| Compound | Space group | Theory | Result |
|---|---|---|---|
| Cr2SiO6 | Pnnm | r²SCAN+U | intraband plasma frequency 0.64 eV; rms Fermi velocity ⟨v_F²⟩^(1/2) 1.68 ×10⁵ m/s; product of resistivity and mean free path 218 ×10⁻¹⁶ Ω m²; ωp,min 0.51 eV; largest principal value of ωp 0.81 eV; ρ × λ (best axis) 153 ×10⁻¹⁶ Ω m² |
| strontium platinum tin germanide (SrPtSn2Ge) | I4mm, tetragonal | r²SCAN | optical reflectivity R at 450 nm 58 %; optical reflectivity R at 550 nm 54 %; optical reflectivity R at 633 nm 54 %; optical reflectivity R at 650 nm 53 % |
| sodium indium vanadium chloride (Na3In3VCl8) | R-3m, rhombohedral | r²SCAN+U+rVV10 | shortest V–Cl bond length 2.53 Å; shortest Na–Cl bond length 2.75 Å; shortest In–Cl bond length 3.15 Å |
| IrPS | Pca21 | r²SCAN | formation enthalpy -0.9 eV per atom |